Crystal & Space group & Functional & Remark & Magnetization M [Bohr magnetons per atom] \\
\hline
trigonal TiTaC & P-3m1, #164 & r2SCAN & - & 0.0 \\
cubic Sc6In2N & Fm-3m, #225 & r2SCAN & the magnetic order is undecided & 0.2 \\
hexagonal ditantalum silicide (Ta2Si) & P63/mmc, #194 & r2SCAN & - & 0.0 \\
orthorhombic TaCoSi & Pnma, #62 & PBEsol & - & 0.0 \\